Calculated properties

Pd6NiBi (P4/mmm), -1% uniaxial strain along [001]; MS-B86bl; net spin moment: 0.2 μB per atom
tetragonal FePd₅Sb (P4/mmm, #123), -2.25% axial strain along [110] at fixed cross-section; HSE06 hybrid DFT; net spin moment: 0.0 μB per atom
tetragonal Mn₂CrSi (I4/mmm, #139); PBEsol+SOC (remark: doubtful); net spin moment: 0.3 μB per atom
FeRh4ZnCd2 (P4/mmm), on the lattice of FeRh4ZnIn2; r2SCAN meta-GGA; net spin moment: 0.6 μB per atom
AuCu3-type uranium trialuminide, +0.75% uniaxial deformation along [001]; PBEsol+SOC (remark: not the ground state); net spin moment: 0.4 μB per atom
orthorhombic HfV₂N (Cmmm, #65), cell parameters taken from HfTi₂N; BLYP; net spin moment: 0.1 μB per atom
triclinic V₂AgO₆ (P1̄, #2), at 8 gigapascals; HLE17; net spin moment: 0.0 μB per atom
MnNi5Ga2 (I4/mmm); DFT-LDA (remark: not the ground state); net spin moment: 0.6 μB per atom
hexagonal NbCo₂ (P6₃/mmc, #194), under biaxial strain of +1.6% in the (0001) plane, other dimensions fixed; rVV10; net spin moment: 0.3 μB per atom
tetragonal Fe₃Co₃Pd₂ (P4mm, #99), at 9 gigapascals; r2SCAN meta-GGA; net spin moment: 1.8 μB per atom
hexagonal Mn₃SnGe₂ (P6/mmm, #191); rMGGAC; net spin moment: 1.2 μB per atom
tetragonal CrNi₆As (P4/mmm, #123); DFT (PBEsol); net spin moment: 0.3 μB per atom